Simulation summary

| compound | space group | theory | optical absorption per unit volume of a small spherical particle in water between 400 and 700 nm [μm²/μm³] | optical absorption per unit volume of a small spherical particle in water between 700 and 1350 nm [μm²/μm³] |
|---|---|---|---|---|
| NdRhSi2 | Cmcm | DFT-r2SCAN | 19 | 7.9 |